First-principles data

compound; theory; remark; lowest-barrier direction's hop activation energy [eV]; ΔE_hop, second easiest direction [eV]; adatom–substrate atom exchange barrier [eV]
In/Cu(110) (single adatom); RPBE; the same calculation in r2SCAN+rVV10 missed its lab check on barriers; 0.157; 0.506; 0.273